Calculated properties

NH$_2$/NH-terminated amorphous Si$_3$N$_4$ (4.3 NH$_2$/nm², 4.3 NH/nm²), reaction [C4H6O2]H* + RuO4 → [C4H6O2]ORuO2(OH)* at a full inhibitor layer of butanoic acid (bound by nPrCOOH + NH2* → C4H7O2* + NH3; 4.3 per nm²), 10 Pa gas pressure, 1.16 nm² cell | transition-state theory on optB88-vdW//r²SCAN+rVV10 (remark: not checked against measurements; its edge-sharing tetrahedra may be unusually reactive; one patch of a glass that a learned potential made; the slab has a lower form; with estimated vibrations) | base-10 logarithm of the per-site net rate in s⁻¹ at 150 °C, assuming no competing reactions -5.3 | base-10 logarithm of the per-site net rate in s⁻¹ at 250 °C, assuming no competing reactions -4.1 | base-10 logarithm of the per-site net rate in s⁻¹ at 350 °C, assuming no competing reactions -3.4
freestanding (010)-oriented ZrO$_2$ thin film 3 cation layers thick, cut from the ferroelectric orthorhombic Pca2_1 phase, uncapped clean surfaces, c-axis polar | r²SCAN on r²SCAN+rVV10 geometries (remark: not checked against measurements; it may have no barrier to the lower form; only metastable) | γ$_{surf}$ (mean of both faces) 2.1 J/m² | ΔE vs. bulk monoclinic (P21/c) 1241.7 meV per cation | abs(E$_{vac}$(top face) − E$_{vac}$(bottom face)) 0.33 eV